r2SCAN meta-GGA run on SiO2 layer on Si(110), Si dangling bond (backed by three Si, a centre of the Pb family) with added F near the interface, 0.9 Å from interface 2 on the Si side (remark: one site in one model; the site was built around H, so may be tight; a lower structure may be missing; not checked against measurements) finished: F binding energy at fixed charge state q = 0 (free-atom reference, positive = bound) = 5.48 eV, energy gained on binding a free fluorine atom when the Fermi level lies at the valence band maximum of silicon = 5.48 eV, energy required to remove F as a free atom with EF at the center of the Si bandgap = 5.48 eV, BE relative to gas-phase atomic F (EC − EF = 0 in Si, positive = favorable binding) = 5.48 eV
r2SCAN meta-GGA run on oxygen-vacancy–fluorine complex near the interface of SiO2-capped polar GaN, interface 1 between GaN (Ga face, (0001)) and amorphous SiO2, 1.2 Å into the SiO2 (remark: one site in one model; not checked against measurements) finished: F binding energy at fixed charge state q = +1 (free-atom reference, positive = bound) = 6.69 eV, F binding energy at fixed charge state q = 0 (free-atom reference, positive = bound) = 5.71 eV, binding energy with respect to free atomic fluorine (positive if favorable) for a Fermi level at the GaN valence band edge = 4.76 eV, binding energy with respect to free atomic fluorine for a mid-gap Fermi level in GaN (positive means favourable) = 5.94 eV, energy gain on capture of a neutral F atom from vacuum (Fermi level at the GaN conduction-band minimum, positive if exothermic) = 5.73 eV
r2SCAN meta-GGA run on an As vacancy with added F near the interface of Al2O3 on In-terminated InAs(001), 2.0 Å into the InAs from interface 1, the upper cation-terminated (001) face of InAs against Al2O3 (remark: one site in one model; includes a wider rearrangement of the stack; the defect moves or rebonds away from this site; not checked against measurements) finished: F binding energy at fixed charge state q = 0 (free-atom reference, positive = bound) = 4.56 eV
HSE06 hybrid DFT run on F-decorated V_O near the interface of SiO2 on Si0.75Ge0.25(001) strained to match Si, within Si0.75Ge0.25, 0.3 Å from interface no. 1 (remark: one site in one model; not checked against measurements) finished: F binding energy at fixed charge state q = 0 (free-atom reference, positive = bound) = 4.13 eV, binding energy with respect to free atomic fluorine (positive if favorable) for a Fermi level at the Si0.75Ge0.25 valence band edge = 4.88 eV, binding energy with respect to free atomic fluorine for a mid-gap Fermi level in Si0.75Ge0.25 (positive means favourable) = 4.42 eV, energy gain on capture of a neutral F atom from vacuum (Fermi level at the Si0.75Ge0.25 conduction-band minimum, positive if exothermic) = 4.44 eV
r2SCAN meta-GGA run on O vacancy with added F near the amorphous HfO2/amorphous Al2O3 interface, z = 1.9 Å into amorphous Al2O3, with z = 0 at interface 1 (remark: one site in one model; a lower structure may be missing; not checked against measurements) finished: binding energy with respect to atomic F (positive = exothermic binding) at EF = EV of amorphous HfO2 = 3.96 eV, energy required to remove the F atom to a free atom, with the Fermi level at midgap of amorphous HfO2 = 6.18 eV
HSE06 hybrid DFT run on C_O with added F near the a-HfO2/a-In2O3 interface, z = 2.3 Å into amorphous In2O3, with z = 0 at interface 1 (remark: one site in one model; includes a wider rearrangement of the stack; a lower state of another sort isn't counted; an unsure charge correction; not checked against measurements) finished: binding energy with respect to atomic F (positive = exothermic binding) at EF = EV of amorphous In2O3 = 1.80 eV, energy required to remove the F atom to a free atom, with the Fermi level at midgap of amorphous In2O3 = 2.82 eV, energy released on binding a free F atom, with the Fermi level at the conduction-band minimum of amorphous In2O3 = 3.84 eV
HISS run on an As dangling bond (backed by three Ga) with added F near the interface of HfO2 on GaAs(110), 1.1 Å into the GaAs from interface 2, the lower (110) face of GaAs against HfO2 (remark: one site in one model; the site was built around H, so may be tight; a lower structure may be missing; the passivant also bonds to other atoms; a nearby site is lower; a lower state of another sort isn't counted; not checked against measurements) finished: F binding energy at fixed charge state q = 0 (free-atom reference, positive = bound) = 3.05 eV
r2SCAN meta-GGA run on W_Ga with added F near the a-HfO2/a-InGaZnO4 interface, z = 2.8 Å into amorphous InGaZnO4, with z = 0 at interface 1 (remark: one site in one model; its depth differs with its charge; not checked against measurements) finished: F binding energy at fixed charge state q = +2 (free-atom reference, positive = bound) = 4.44 eV
HISS run on an O vacancy with added F near the interface of SiO2 on the polar faces of 4H-SiC (model 3), 0.8 Å into the amorphous SiO2 from interface 1, the Si face, (0001), of 4H-SiC against SiO2 (remark: one site in one model; the carrier is trapped on other atoms nearby; the passivant doesn't stay bonded at the defect; not checked against measurements) finished: F binding energy at fixed charge state q = -1 (free-atom reference, positive = bound) = 5.77 eV
HISS run on V_O–F complex near the Al2O3/In0.5Ga0.5As(110) interface, 0.3 Å inside the amorphous Al2O3 layer, measured from interface 1 with the upper (110) face of In0.5Ga0.5As (remark: one site in one model; includes a wider rearrangement of the stack; not checked against measurements) finished: F binding energy at fixed charge state q = 0 (free-atom reference, positive = bound) = 3.63 eV, binding energy with respect to free atomic fluorine for a mid-gap Fermi level in In0.5Ga0.5As (positive means favourable) = 4.42 eV, energy gain on capture of a neutral F atom from vacuum (Fermi level at the In0.5Ga0.5As conduction-band minimum, positive if exothermic) = 4.00 eV